Calculated properties

We ran r2SCAN on an O atom (neighbours Ga at 1.80 Å (which has 3 O), Ga at 1.83 Å (4 O), Zn at 2.00 Å (4 O); 2.49 Å from the defect) at an O vacancy (charge +1; the missing O was bonded to 3 Ga; nearest metals Ga at 1.8 Å, Ga at 2.0 Å, Ga at 2.4 Å, Ga at 2.8 Å and Zn at 3.4 Å) in amorphous InGaZnO4 cooled from the melt at 3 K/ps (remark: not checked against measurements; a learned potential made the glass; this form is never the stable one in HSE06) and found that its Fermi contact coupling A_iso of ¹⁷O is -36.3 MHz, its ¹⁷O hyperfine principal value (smallest in magnitude) is -22.7 MHz, its principal ¹⁷O hyperfine coupling constant of intermediate magnitude is -23.4 MHz and its largest-magnitude ¹⁷O A-tensor principal component is -62.9 MHz.